## CeNi4Si [Cmmm]
r²SCAN results
magnetic moment: 0.00 μB per atom

## AlHfTa5O16 [P2]
r²SCAN results
magnetic moment: 0.00 μB per atom

## MgTlAs [P21/m]
r²SCAN results
heat of formation: -0.43 eV atom⁻¹

## PtOsP8F24 [R3m]
HSE06+D3 results
magnetic moment: 0.00 μB per atom

## (010)-oriented Nb3I6F surface [Cmce]
r²SCAN+rVV10 results
valence band maximum below the vacuum level: 5.10 eV

## metallic silver [Amm2]
r²SCAN+rVV10 results
theoretical density: 9.53 g/cc
energy relative to competing phases: 80 meV atom⁻¹
cohesive energy E_c: 3.09 eV atom⁻¹
density of states at the Fermi level: 0.29 per eV per atom
measured: Ag (Fm-3m): density = 10.5 g/cm³ (pure), cohesive energy = 284.9 kJ/mol

## YAsO3 [Pnma]
HSE results
magnetic moment: 0.00 μB per atom

## spinel NiRh2S4
r²SCAN results
theoretical density: 5.73 g/cc
energy relative to competing phases: -2 meV atom⁻¹
cohesive energy E_c: 4.48 eV atom⁻¹
density of states at the Fermi level: 0.49 per eV per atom

## BaAgPO4 [Pnma]
r²SCAN results
calculated E_gap: 2.43 eV

## Li2RhZn [F-43m]
r²SCAN results
bulk modulus: 81 GPa

## (010)-oriented La3GaN surface [Imma]
r²SCAN results
surface formation energy: 0.83 J/m2

## GeSiSb2As2 [Pnma], H_i defect
r²SCAN+rVV10, against HSE06's band edges results
deepest defect level measured from the nearest band edge: 0.51 eV
defect donor level below the conduction band edge: 0.51 eV
defect acceptor level above the valence band edge: 0.77 eV
defect formation energy of interstitial hydrogen in the +1 charge state for E_F at the top of the valence band: 0.79 eV

## Sr4Cu3Sb4S12 [P1]
r²SCAN+rVV10 results
mean atomic volume: 22.6 Å^3/atom

## PdIn3 [Pnma]
r²SCAN results
magnetic moment: 0.00 μB per atom

## Ti3Sn4OsO16 [Pmmm]
r²SCAN+rVV10 results
heat of formation: -2.34 eV atom⁻¹

## ordered MoGe0.5Si1.5 [P4mm]
r²SCAN results
magnetic moment: 0.00 μB per atom

## SrCdHf2O6 [P42/nmc]
r²SCAN results
bulk modulus: 184 GPa

## Cs10Si4Te2Se [Cm]
r²SCAN+rVV10 results
bulk modulus: 12 GPa

## (102)-oriented LiMgBeInTe4 surface [I-4]
r²SCAN+rVV10 results
surface formation energy: 0.47 J/m2

## Ba7Al2Bi [Cmc21], (010) surface
r²SCAN results
r2SCAN-calculated energy of nondissociative adsorption of N2: -2.35 eV

## YZr2VO8 [I-42m], (112) surface
r²SCAN results
surface formation energy: 1.29 J/m2

## AgCdZnTe3 [C2/m]
r²SCAN+rVV10 results
bulk modulus: 39 GPa

## (211)-oriented Ni6IrZn3Ga2 surface [Pmmm], no spin
r²SCAN results
surface formation energy: 1.85 J/m2

## Co3Pt [P2/c]
r²SCAN results
heat of formation: -0.02 eV atom⁻¹

## (001)-oriented ZrAu surface [P4mm]
r²SCAN results
surface formation energy: 1.39 J/m2

## Hf5NbS8 [Pm]
r²SCAN results
mean atomic volume: 21.4 Å^3/atom

## (01-12)-oriented Na6Th7GeF30 surface [R-3]
r²SCAN results
remark: perhaps lowered by a distortion
surface formation energy: 0.63 J/m2

## Zr2TiAl3 [R-3m]
r²SCAN results
modulus of rigidity (G): 87 GPa
tensile modulus: 209 GPa

## Ag3SbS4 [C2]
r²SCAN+rVV10 results
magnetic moment: 0.00 μB per atom

## SnGe2S5 [P4_12_12]
r²SCAN+rVV10 results
heat of formation: -0.41 eV atom⁻¹

## Cu2ZrO4 [I4_1/a]
r²SCAN+U results
calculated E_g^dir: 1.73 eV
calculated band gap including spin-orbit coupling: 1.57 eV

## Al7Si4As7 [P3m1]
r²SCAN results
mean atomic volume: 22.3 Å^3/atom